Crystal  Space group  System  Method  Result
W3NbCN3  P-6m2, no. 187  molybdenum substituting for tungsten (MoW), 1-in-9 replacement  hybrid DFT (HSE06)  density of states within about 0.4 eV of the Fermi energy 0.281 states/eV per atom
AgAsO3  C2/m, no. 12  (110) surface plane, slab thickness = 8.2 Å  hybrid DFT (HSE06)  ionisation energy 6.84 eV